Computed values

orthorhombic Sr3Ag2Sn3 (Cmcm); r²SCAN; mean imaginary part of the interband dielectric function from 800 to 2500 nm 16
orthorhombic NbRhGe (Pnma); r²SCAN; mean imaginary part of the interband dielectric function from 800 to 2500 nm 43
monoclinic La4Ni2Pd5 (P2/m); r²SCAN; mean imaginary part of the interband dielectric function from 800 to 2500 nm 28
orthorhombic RuRhPt (Imm2); r²SCAN; mean imaginary part of the interband dielectric function from 800 to 2500 nm 109
tetragonal NbPt6In (P4/mmm); r²SCAN; mean imaginary part of the interband dielectric function from 800 to 2500 nm 37
tetragonal MgPd15Bi4 (P4/mmm); r²SCAN; mean imaginary part of the interband dielectric function from 800 to 2500 nm 41
Sc4SnS2 (Cmcm); r²SCAN; mean imaginary part of the interband dielectric function from 800 to 2500 nm 27
orthorhombic Pt5Au3 (Pmmm); r²SCAN; mean imaginary part of the interband dielectric function from 800 to 2500 nm 48
monoclinic SrAu11Zn (C2/m); r²SCAN; mean imaginary part of the interband dielectric function from 800 to 2500 nm 41
Ba3La3ScTe8 (R-3m); r2SCAN+rVV10; mean imaginary part of the interband dielectric function from 800 to 2500 nm 1.5
BaAu11Al (C2/m); r²SCAN; mean imaginary part of the interband dielectric function from 800 to 2500 nm 48
Zr2OsSi2 (P4/mbm); r²SCAN; mean imaginary part of the interband dielectric function from 800 to 2500 nm 24
Sc4Al3Sn (Pmm2); r²SCAN; mean imaginary part of the interband dielectric function from 800 to 2500 nm 25
tetragonal La2Rh4AlGe3 (P-4m2); r²SCAN; mean imaginary part of the interband dielectric function from 800 to 2500 nm 38
ZrGa2Al3 (C2/c); r²SCAN; mean imaginary part of the interband dielectric function from 800 to 2500 nm 56
tetragonal Pd2AuAl2 (P4/mbm); r²SCAN; mean imaginary part of the interband dielectric function from 800 to 2500 nm 20
tetragonal V2MnCoIr2Ga2 (P-4m2); r²SCAN; mean imaginary part of the interband dielectric function from 800 to 2500 nm 31
orthorhombic TiPd2 (Immm); r²SCAN; mean imaginary part of the interband dielectric function from 800 to 2500 nm 22
tetragonal BaCa4Si3 (P4/mmm); r²SCAN; mean imaginary part of the interband dielectric function from 800 to 2500 nm 6.8
orthorhombic Ru2Rh3Pt3 (Immm); r²SCAN; mean imaginary part of the interband dielectric function from 800 to 2500 nm 108
Nb4In2CN (P-3m1); r²SCAN; mean imaginary part of the interband dielectric function from 800 to 2500 nm 34
tetragonal MgAg9Al2 (P4/mmm); r²SCAN; mean imaginary part of the interband dielectric function from 800 to 2500 nm 19
orthorhombic CaLaNiRh (Amm2); r²SCAN; mean imaginary part of the interband dielectric function from 800 to 2500 nm 39
tetragonal Sc4RhAg3 (P4/mmm); r²SCAN; mean imaginary part of the interband dielectric function from 800 to 2500 nm 13